Task: estimate the DFT (r2SCAN) result for the (100) surface of Cs2TiBr5I [#107] (slab thickness = 11.5 Å).
Answer: ionization energy 6.33 eV

Q: What does r2SCAN+rVV10 give for the (11-20) surface of InGa4P4As [R3m] (7.9 Å film)?
A: The theoretical direct band gap is 1.922 eV.